First-principles data

Ge2 Ni2 Tb1 (I4/mmm, No. 139); rev-vdW-DF2+U+SOC; magnetic moment: 1.22 μB per atom
Cu2 La1 O4 (I4$_{1}$/a, No. 88); GGA-PBEsol; magnetic moment: 0.12 μB per atom
As2 Ca1 Co4, slab model of the (100) surface, about 14 Å thick (on the ordered crystal's own axes), with Bi for the outermost As; vdW-DF-cx; magnetic moment: 0.24 μB per atom
Co8 Sn1 (I4/mmm, No. 139); HSE; magnetic moment: 1.57 μB per atom
Co1 Mg1 Sc2 (P4/mmm, No. 123); r²SCAN; magnetic moment: 0.25 μB per atom
Ni4Zn (I4/m), (110) surface, 11.7 Å film; vdW-DF2; magnetic moment: 0.31 μB per atom
Mn2Te3 (P63/mcm), (10-11) surface, 8.1 Å film; HLE17; magnetic moment: 1.54 μB per atom
titanium(III) chloride (C2/c, No. 15); HSE12s; magnetic moment: 0.25 μB per atom
Co1 Ir2 Pt1 (P4mm, No. 99), (110) surface plane, 7.6 Å film; r²SCAN (remark: doubtful); magnetic moment: 0.66 μB per atom
As2 Co4 Hf1 (P4$_{2}$/mnm, No. 136); GGA-PBEsol; magnetic moment: 0.31 μB per atom
strontium manganese trioxide (Pm$\bar{3}$m, No. 221); vdW-DF2; magnetic moment: 0.60 μB per atom
MnCoGe (P63/mmc), (10-10) surface, 7.0 Å film; GGA-PBEsol; magnetic moment: 1.08 μB per atom
Al4 Co3 (R3m, No. 160), (11$\bar{2}$0) surface plane, 6.8 Å film; r²SCAN; magnetic moment: 0.67 μB per atom
Ag1 Co2 Cu1 (R$\bar{3}$m, No. 166), (11$\bar{2}$0) surface plane, 7.7 Å film; GGA-PBEsol; magnetic moment: 0.83 μB per atom
γ-LiFeO2 (I41/amd); r2SCAN+rVV10; magnetic moment: 1.24 μB per atom
CoNiCu3Al5 (P4mm), (110) surface, 6.2 Å film; HSEsol; magnetic moment: 0.12 μB per atom
IrCoGa2 (P4/mmm), (110) surface, 4.2 Å film; r²SCAN; magnetic moment: 0.37 μB per atom
cobalt metal (P6/mmm, No. 191), (10$\bar{1}$0) surface plane, 11.2 Å film; HSE; magnetic moment: 1.94 μB per atom
Al3 Co8 In3 Mn2 (Pm, No. 6); r²SCAN; magnetic moment: 0.79 μB per atom
FeCoNi2 (P-3m1), (11-20) surface, 7.4 Å film; GGA-PBEsol; magnetic moment: 1.43 μB per atom
Co2 Cu1 Ni1 (R3m, No. 160), (11$\bar{2}$0) surface plane, 7.4 Å film; HSE; magnetic moment: 1.21 μB per atom
Ti4IrCu, (110) film, about 8 Å thick, with Li for the outermost Cu; GGA-PBEsol; magnetic moment: 0.17 μB per atom
RhCo4 (R-3m); GGA-PBEsol; magnetic moment: 1.44 μB per atom
N2 Nb1 V1 (Imm2, No. 44), (100) surface plane, 7.1 Å film; GGA-PBEsol; magnetic moment: 0.19 μB per atom
NdTe3 (Cmcm), sheet, 2 layers; HSE06+D3(BJ); magnetic moment: 0.75 μB per atom
Fe1 Pt5 Zn4 (P4/mmm, No. 123), (110) surface plane, 7.9 Å film; GGA-PBEsol; magnetic moment: 0.34 μB per atom
Al5 V1 (P6$_{3}$22, No. 182), (10$\bar{1}$0) surface plane, 4.2 Å film; HSE; magnetic moment: 0.43 μB per atom
UNi2P2 (I4/mmm), (100) surface, 7.4 Å film; DFT-LDA; magnetic moment: 0.40 μB per atom
Co2 Ni2 Pt1 (I4/mmm, No. 139), (110) surface plane, 5.5 Å film; GGA-PBEsol; magnetic moment: 1.06 μB per atom
Ni3 Rh2, slab model of the (001) surface, about 13 Å thick ({110} on the underlying cubic axes), with Co for the outermost Ni; vdW-DF-cx; magnetic moment: 0.78 μB per atom
Ga2 Mn2 Sn1 (P$\bar{3}$m1, No. 164), (10$\bar{1}$0) surface plane, 11.3 Å film; DFT-LDA; magnetic moment: 1.18 μB per atom
U2Ir2In (P4/mbm), (100) surface, 3.8 Å film; PBEsol+SOC; magnetic moment: 0.63 μB per atom